{"formula": "GaO₃Sb", "sg": "Pm3̄m", "xc": "PBEsol", "Hill shear modulus [GPa]": 93.78, "modulus of elasticity (Hill average) [GPa]": 241.8, "C11 [GPa]": 322.1, "C12 [GPa]": 125.7, "C44 [GPa]": 90.93}
{"formula": "ClF₆K", "sg": "R3̄m", "xc": "BLYP+D3", "C13 [GPa]": 23.77, "C33 [GPa]": 69.55, "C44 [GPa]": 14.27, "Hill-averaged Poisson ratio": 0.322, "polycrystalline longitudinal sound velocity [km s⁻¹]": 4.834, "transverse elastic wave velocity in the polycrystal [km s⁻¹]": 2.479}
{"formula": "Ca3ScAu4", "sg": "P4/mmm", "xc": "vdW-DF-cx", "remark": "doubtful: it includes the strain energy of another functional's geometry", "enthalpy of formation [eV atom⁻¹]": -0.75}
{"formula": "Ba₂NiP₂", "sg": "I4/mmm", "case": "at 1 GPa", "xc": "HSE06", "maximum local spin moment [μB]": 1.185}
{"formula": "BaNdMn2O5", "sg": "P4/mmm", "xc": "PBEsol+DMFT", "remark": "4f levels left out", "calculated energy band gap [eV]": 0.00}
{"formula": "BaO₈Se₂Tl₂", "sg": "R3̄m", "xc": "HSE06", "cell volume per atom [Å3/atom]": 17.8}
{"formula": "O₁₀Sn₃Sr₄", "sg": "I4/mmm", "case": "+2.4% biaxial strain in the (100) plane", "xc": "r2SCAN+rVV10", "electron band mass [mₑ]": 0.30}
{"formula": "α-quartz O₂Si", "xc": "r2SCAN", "enthalpy of formation [eV atom⁻¹]": -3.02, "measured": "formation enthalpy = -910.7 kJ/mol (c II, 298.15 K, crystalline form stable below 848 K)"}
{"formula": "AuCCrSc₂", "sg": "Cmmm", "case": "spins 120° spiral", "xc": "WC", "remark": "doubtful", "cell volume per atom [Å3/atom]": 15.4}
{"formula": "Al₃Sb₂Se", "sg": "Immm", "xc": "HSE12s+SOC", "calculated energy band gap [eV]": 0.00}
{"formula": "Co₂Fe₃Pd₃", "sg": "Pmmm", "xc": "SevenNet-0 (machine-learned potential)", "remark": "doubtful: it relaxed to a cell whose proportions differ from the given one's by over 8%", "cell volume per atom [Å3/atom]": 13.0}
{"formula": "Au₂CoCuIn", "sg": "P3m1", "xc": "MACE-MPA-0 (machine-learned potential)", "enthalpy of formation [eV atom⁻¹]": 0.18}
{"formula": "FeO₃Ti", "sg": "Pnma", "case": "on the lattice of CdTiO3", "xc": "PBEsol", "maximum local spin moment [μB]": 3.622, "measured": "unstrained FeO3Ti (ilmenite, R-3): ordered moment = 4 μB (for Fe)"}
{"formula": "ordered As₂Te₁.₅S₁.₅", "sg": "Cm", "case": "-1.2% biaxial strain in the (001) plane", "xc": "r2SCAN+D3(BJ)", "direction-averaged hole mass mh (harmonic mean) [mₑ]": 0.661, "E_strained − E_unstrained [meV atom⁻¹]": 1.702, "mean in-plane stress (negative in compression) [GPa]": -0.883}
{"formula": "S₅TeVW₂", "sg": "P3m1", "xc": "r2SCAN+D3(BJ)", "theoretical density [g/cc]": 6.908, "average nearest-neighbor distance [Å]": 2.428, "lattice parameter a [Å]": 3.231, "lattice parameter c [Å]": 18.79, "average distance from the V site to its 6 nearest neighbors [Å]": 2.369}
{"formula": "BaYMn2O6", "sg": "P4/mmm", "xc": "LDA+U+SOC", "magnetic moment [μB/atom]": 0.66}